Calculated properties

1. tetragonal Pt12Si5 (110) (I4/m), terminated by Pt over Si: DFT (r2SCAN) isotropic surface stress f (tensile positive) 2.3 N/m
2. AgNb3O8 (Ibam), (011) surface, ending in O over O and 2 O: DFT (r2SCAN) isotropic surface stress f (tensile positive) 4.7 N/m
3. HgIn4Te3 (Pmn21), (010) surface, ending in In2Te2 over Te: r2SCAN+rVV10 isotropic surface stress f (tensile positive) 0.2 N/m
4. Sr3AlAs3 (Cmce), (001) surface, ending in Sr over 2 Sr: r2SCAN+rVV10 isotropic surface stress f (tensile positive) 0.7 N/m
5. cubic SrTiO3 (210) (Pm-3m), terminated by a half layer of SrO over TiO2: DFT (r2SCAN) isotropic surface stress f (tensile positive) 0.0 N/m
6. tetragonal Zr5AlSn2 (101) (I4/mcm), terminated by Zr over Sn: DFT (r2SCAN) isotropic surface stress f (tensile positive) 1.0 N/m
7. triclinic W2O2(PO4)(P2O7) (P-1), (001)-oriented surface, terminated by O over O and WO2: r2SCAN+U isotropic surface stress f (tensile positive) -0.5 N/m
8. tetragonal Zr8Pd3Zn (101) (P4/mmm), terminated by a half layer of Zn over Zr: DFT (r2SCAN) isotropic surface stress f (tensile positive) 2.1 N/m